HSE06 run on RbHS [No. 129] finished: computed band gap = 4.03 eV
PBEsol run on Tl2MgY [No. 225] finished: logarithmic mean energy of the phonons that couple = 5.3 meV, London penetration depth without defects = 42 nm, coherence length without defects = 244 nm, spread of the superconducting gap over the Fermi surface = 32 %, product of λ and the phonons' mean square energy = 66 meV²
HSE06 run on Cs2PbCl6 [Fm-3m] finished: computed least direct gap = 2.44 eV
r²SCAN+rVV10 run on Cs3PdClF4 [P2/m] finished: density = 3.74 g/cm³, cohesive energy = 3.62 eV/atom
r²SCAN, of the electrons alone, at long wavelengths run on Mg2CaAsN [No. 123] finished: refractive index = 3.242, birefringence = 0.438
r²SCAN, of the electrons alone, at long wavelengths run on BaNaP [No. 189] finished: birefringence = 0.022, refractive index = 2.704
r2SCAN run on Co3ZrB2 [No. 191] finished: density = 7.90 g/cm³, energy above competing phases = 57 meV/atom, cohesive energy = 5.85 eV/atom, states at Fermi level = 0.49 per eV per atom
r²SCAN+rVV10 run on Sc5RbTe8 [No. 12] finished: static permittivity = 19.2